{"formula": "AlMe2(OiPr) adsorbed on bare Si(100), with buckled dimers (p(2×2))", "case": "coverage 0.85 per nm², intact", "xc": "HSE06-D3//r2SCAN+rVV10", "remark": "the same calculation in r2SCAN+rVV10 missed its lab check; counts from the monomer, though the vapour can be largely dimers; at best metastable, as a reacted form is lower in r2SCAN+rVV10", "adsorbate binding energy E_b (more negative = stronger binding) [eV]": -2.95}
{"formula": "XeF2 adsorbed on Si0.5Ge0.5(100)-(2×1), with one Cl on each dimer atom", "case": "coverage 0.82 per nm², intact", "xc": "RPBE-D3//r2SCAN+rVV10", "remark": "not checked against measurements; one random arrangement of the alloy; at best metastable, as a reacted form is lower in r2SCAN+rVV10", "adsorbate binding energy E_b (more negative = stronger binding) [eV]": -0.18}
{"formula": "EtSH adsorbed on chlorinated rutile TiO2(110), with 2.6 terminal Cl and 2.6 bridging Cl per nm²", "case": "coverage 0.87 per nm², intact", "xc": "HSE06-D3//r2SCAN+rVV10", "remark": "not checked against measurements; depends on the slab's thickness", "adsorbate binding energy E_b (more negative = stronger binding) [eV]": -1.42}
{"formula": "tBuNH2 adsorbed on hydroxylated monoclinic ZrO2(-111), with 4.5 bridging OH per nm²", "case": "coverage 0.75 per nm², intact", "xc": "r2SCAN+rVV10", "remark": "not checked against measurements", "adsorbate binding energy E_b (more negative = stronger binding) [eV]": -1.44}